At the GGA-PBEsol level, the band of the antisymmetric Hf-Cl stretch of Cl bonded to Hf (one mode per cell) at the reacting site after the step O-H* + HfCl4 → O-HfCl3* + HCl on amorphous SiO$_2$ with a surface OH density of 4.1 nm⁻² (1.5 nm² cell) (remark: one small patch, and a learned potential made the glass; the product may have lower forms) shows an avg. bond length (stretching bonds) of 2.387 Å.